First-principles data

Zr substituting for one Al atom at a depth of 2.1 Å in Al/Ru-terminated RuAl(110) by r²SCAN+rVV10 on rescaled rev-vdW-DF2 geometries (remark: the same calculation in rev-vdW-DF2 missed its lab check on pure metals; the slab may have a lower magnetic state) => substitution energy (Zr taken from solid Zr, Al returned to solid Al) -0.11 eV, segregation energy (from the like site 4.2 Å deep, negative if this site is favored) -0.11 eV
As in place of one Si atom 3.8 Å below the Co/Si-terminated CoSi2(110) surface by r²SCAN+rVV10 on rescaled rev-vdW-DF2 geometries (remark: the same calculation in rev-vdW-DF2 missed its lab check on pure metals) => substitution energy (As taken from gaseous AsH3 minus 3/2 H2, Si returned to solid Si) 0.14 eV
Si-terminated hexagonal MoSi2(10-11) with Pd in place of one Si atom 0.6 Å below the surface by RPBE on rescaled rev-vdW-DF2 geometries (remark: the same calculation in rev-vdW-DF2 missed its lab check on pure metals) => substitution energy (Pd taken from solid Pd, Si returned to solid Si) 0.23 eV, segregation energy (from the like site 4.5 Å deep, negative if this site is favored) -1.16 eV
one iridium atom replacing a host atom in the outermost atomic plane of the stepped (321) face of molybdenum by rev-vdW-DF2 (remark: this method missed its lab check on pure metals) => substitution energy (Ir taken from solid Ir, Mo returned to solid Mo) -0.69 eV, segregation energy (from the like site 4.0 Å deep, negative if this site is favored) -0.92 eV
single Hf impurity on a subsurface Ni site 3.4 Å deep in ferromagnetic Ni(100) by rev-vdW-DF2 (remark: this method missed its lab check on pure metals) => substitution energy (Hf taken from solid Hf, Ni returned to ferromagnetic solid Ni) -1.27 eV, segregation energy (from the like site 5.2 Å deep, negative if this site is favored) 0.01 eV
MnP-type RhSi(011) slab in which one Rh atom 0.5 Å below the Si-terminated surface is replaced by Nb, axes b < a < c by BEEF-vdW on rescaled rev-vdW-DF2 geometries (remark: the same calculation in rev-vdW-DF2 missed its lab check on pure metals) => substitution energy (Nb taken from solid Nb, Rh returned to solid Rh) 1.82 eV, segregation energy (from the like site 3.3 Å deep, negative if this site is favored) 0.17 eV
Ge-for-W substitution in amorphous W39Si23N38, mean over sites by r²SCAN (remark: not checked against measurements; a learned potential made the glass) => substitution energy (against bulk Ge and bulk W) 0.87 eV
Ag substituting for one Si atom at a depth of 3.4 Å in Si/Ti-terminated TiSi(210), axes b < c < a by rev-vdW-DF2 (remark: this method missed its lab check on pure metals) => substitution energy (Ag taken from solid Ag, Si returned to solid Si) 2.55 eV, segregation energy (from the like site 5.0 Å deep, negative if this site is favored) 0.11 eV